O3 Ta1 Zn1 (#2) was studied in r2SCAN, where its magnetic moment equals 0.00 μB per atom.

Within r2SCAN, Co5 Fe1 (#65) is found to have a magnetic moment of 2.07 μB per atom.

Within r2SCAN+rVV10, Ba3SbI3 (I4132) is found to have a magnetic moment of 0.00 μB per atom.

O5 P1 Sb1 (#15) was studied in r2SCAN+rVV10, where its magnetic moment equals 0.00 μB per atom.